Calculated properties

Within optB88-vdW//rev-vdW-DF2, H loss from CHCHCCHCH* to give CHCHCCHC* and H* on the Si-terminated (210) facet of HfSi (axis convention b < c < a) (remark: the same calculation in rev-vdW-DF2 missed its lab check) is found to have an activation barrier from the adsorbed reactant of 1.04 eV. Within PBEsol ΔSCF on HSE06+D3(BJ) geometries, a W atom (bonded to 1 H at 1.86 Å and 5 Se at 2.50 to 2.53 Å; bonded to the added H; 3.1 Å into the monolayer WSe2 from the other interface) at a Se vacancy with added 2 H (charge -1; spin moment 1 μB; 2.0 Å into the monolayer WSe2 from the interface) in a stack of HfO<sub>2</sub> (amorphous) on WSe<sub>2</sub> (monolayer) (remark: atoms' shifts narrowly missed their lab check; one small model of the interface) is found to have an initial-state part of the W 4f shift (relative to the same atom without the defect) of -0.56 eV and a final-state (screening) part of the W 4f shift (relative to the same atom without the defect) of 0.01 eV. The reaction O-H* + O-Al(OH)2* → (O)2Al(OH)* + H2O (condensation; following O-H* + AlMe3 → O-AlMe2* + CH4 and then O-AlMe2* + H2O → O-AlMe(OH)* + CH4 and then O-AlMe(OH)* + H2O → O-Al(OH)2* + CH4; the grafted Al is bonded to one O and one OH of the surface) on OH-terminated amorphous SiO<sub>2</sub> (4.1 OH nm⁻²) (1.45 nm² cell) was studied in HSE06-D3(BJ)//r2SCAN+rVV10 with a CCSD(T) cluster correction (remark: not checked against measurements; one patch of a glass that a learned potential made), where its reaction energy (to the separated products) equals 1.52 eV, its reaction energy (to the adsorbed products, before desorption) equals 0.03 eV and its desorption energy of the gaseous product equals 1.49 eV. an undercoordinated As atom with a dangling bond and back bonds to two Ga and one In near the interface between Al<sub>2</sub>O<sub>3</sub> and (110) In<sub>0.5</sub>Ga<sub>0.5</sub>As (1.1 Å into the In0.5Ga0.5As from interface 2, the lower (110) face of In0.5Ga0.5As against Al2O3, total charge -1, reaction: As-H + H in a bond of the channel → bare As + H2) was studied in r2SCAN meta-GGA (remark: one path at one site in one model; the reactants have a lower arrangement; not checked against measurements), where its forward barrier equals 0.46 eV.